According to r2SCAN meta-GGA, an In atom (neighbours O at 2.05, 2.12, 2.16, 2.29 and 2.44 Å; nearest metal Ga at 2.98 Å; 2.03 Å from the defect) with the most spin in its sphere at an O vacancy (charge +1; the missing O was bonded to 2 In and 2 Ga; nearest metals In at 2.0 Å, Ga at 2.1 Å, Ga at 2.3 Å, In at 2.6 Å and Zn at 2.9 Å) in amorphous InGaZnO₄ (a-InGaZnO₄) (remark: not checked against measurements; a learned potential made the glass; it may ionize in a larger cell; this method's Ga and In couplings were 30 to 70% too small in two measured radicals; the isotropic part lacks core polarization; this form is never the stable one in HSE06) has a ¹¹⁵In Fermi contact hyperfine coupling of 1834 MHz, a ¹¹⁵In HFCC (smallest-magnitude principal component) of 1782 MHz, a ¹¹⁵In A-tensor principal value (middle by absolute value) of 1784 MHz and a strongest principal hyperfine coupling to the indium-115 nucleus of 1936 MHz.